{"formula": "In2AlP3", "sg": "No. 44", "xc": "DFT (PBEsol)", "lattice parameter a [Å]": 4.057, "b-axis length [Å]": 12.16, "lattice parameter c [Å]": 5.733, "ρ [g/cm^3]": 4.104, "average nearest-neighbor distance ⟨dNN⟩ [Å]": 2.424, "min. internuclear distance [Å]": 2.361}